Computed values

Crystal & Space group & Case & Method & Calculated band gap [eV] \\
\hline
Fe$_5$Co & No. 164 & (11$\bar{2}$0) face, 4.0 Å film & GGA-PBEsol & 0.00 \\